Computed values

crystal	space group	system	theory	remark	net unpaired spin inside the atomic Voronoi polyhedron [electrons]	s-projected spin magnetization within the atom's PAW sphere [electrons]	l = 1 component of the spin population in the atom's PAW sphere [electrons]	d-orbital spin population in the atom's PAW sphere [electrons]
diamond cubic Si	Fd-3m	interstitial Si, charge -1, spin 1/2, about C2v symmetry, nucleus: Si with 4 Si at 2.29 to 2.46 Å, part of the defect and with the most spin, mean of 2 alike	HSE06	probably depends on the cell's size; sensitive to the k-mesh	0.135	0.003	0.051	0.001